First-principles data

Q: What does DFT (r2SCAN) give for the (011) surface of La6Rh5 (Pnnm)?
A: The surface energy σ is 0.92 J m⁻².

Task: estimate the DFT (r2SCAN) result for the SnZnMgO4(103) surface (#91) (remark: may be polar).
Answer: surface energy σ 1.59 J m⁻²

Task: estimate the DFT (r2SCAN) result for the SnGe20Si11(100) surface (#121) (remark: may be polar).
Answer: surface energy σ 1.27 J m⁻²

Q: What does DFT (r2SCAN) give for the (102) surface of silver metaantimonate (AgSbO3) (#51) (remark: may be polar)?
A: The surface energy σ is 0.99 J m⁻².

Task: estimate the DFT (r2SCAN) result for the BeHfMg11Si11As24(11-1) surface (#1).
Answer: surface energy σ 0.85 J m⁻²

Q: What does r²SCAN+rVV10 give for the Sr5As2Te2(130) surface (#63)?
A: The surface energy σ is 0.54 J m⁻².

Task: estimate the DFT (r2SCAN) result for the (10-12) surface of HfTi2B6 (R-3m).
Answer: surface energy σ 3.29 J m⁻²

Task: estimate the DFT (r2SCAN) result for the Pb4AuPt3(10-11) surface (#164).
Answer: surface energy σ 0.70 J m⁻²

Task: estimate the DFT (r2SCAN) result for the Zr5Si3C(21-30) surface (#193).
Answer: surface energy σ 2.05 J m⁻²

Task: estimate the DFT (r2SCAN) result for the (11-1) surface of TaSbO5 (P21/c).
Answer: surface energy σ 1.23 J m⁻²

Task: estimate the r²SCAN+rVV10 result for the TiPt3Ag2Se6(01-11) surface (#164).
Answer: surface energy σ 0.67 J m⁻²

Task: estimate the DFT (r2SCAN) result for the Ti3Ca2O8(31-1) surface (#12).
Answer: surface energy σ 0.74 J m⁻²

Task: estimate the DFT (r2SCAN) result for the zinc-blende beryllium telluride(110) surface.
Answer: surface energy σ 0.45 J m⁻²

Q: What does r²SCAN+rVV10 give for the MgSi4C3N2(001) surface (#119)?
A: The surface energy σ is 3.07 J m⁻².

Task: estimate the r²SCAN+rVV10 result for the NbTeSe(0001) surface (#164).
Answer: surface energy σ 0.16 J m⁻²

Q: What does DFT (r2SCAN) give for the ZrSm2PbO7(101) surface (#91) (remark: may be polar)?
A: The surface energy σ is 1.04 J m⁻².

Task: estimate the DFT (r2SCAN) result for the La2Te2O7(110) surface (#227) (remark: perhaps lowered by a distortion).
Answer: surface energy σ 0.24 J m⁻²

Q: What does DFT (r2SCAN) give for the Pt2Ni(012) surface (#62)?
A: The surface energy σ is 1.87 J m⁻².

Task: estimate the DFT (r2SCAN) result for the γ-Zn8Cu5(100) surface.
Answer: surface energy σ 1.49 J m⁻²

Task: estimate the DFT (r2SCAN) result for the SnClF3(001) surface (#88).
Answer: surface energy σ 0.18 J m⁻²

Task: estimate the r²SCAN+rVV10 result for the (001) surface of hafnium zirconate (HfZrO4) (#14).
Answer: surface energy σ 1.74 J m⁻²

Task: estimate the DFT (r2SCAN) result for the AlSiCN(010) surface (#31).
Answer: surface energy σ 2.34 J m⁻²

Task: estimate the r²SCAN+rVV10 result for the Ga2Ru4KAs2(001) surface (#139).
Answer: surface energy σ 0.55 J m⁻²

Task: estimate the r²SCAN+rVV10 result for the (10-1) surface of HgGeSe (P21/m).
Answer: surface energy σ 0.38 J m⁻²

Task: estimate the DFT (r2SCAN) result for the (110) surface of aluminium tantalate (AlTaO4) (#109).
Answer: surface energy σ 1.32 J m⁻²

Q: What does DFT (r2SCAN) give for the AlZr3(112) surface (#139)?
A: The surface energy σ is 1.68 J m⁻².

Q: What does DFT (r2SCAN) give for the Th2Zn6Y2O6S7(001) surface (#115)?
A: The surface energy σ is 0.73 J m⁻².

Q: What does r²SCAN+rVV10 give for the HgXe35(11-22) surface (#187)?
A: The surface energy σ is 0.07 J m⁻².

Task: estimate the DFT (r2SCAN) result for the RhMnB2(210) surface (#14).
Answer: surface energy σ 1.75 J m⁻²

Q: What does r²SCAN+rVV10 give for the (0001) surface of Tl2Ba5F12 (R-3m)?
A: The surface energy σ is 0.11 J m⁻².

Task: estimate the r²SCAN+U result for the Ni11Mg6CuO18(010) surface (#2) (remark: may be polar).
Answer: surface energy σ 1.57 J m⁻²

Q: What does r²SCAN+rVV10 give for the Al3GaTe6(10-1) surface (#6)?
A: The surface energy σ is 0.26 J m⁻².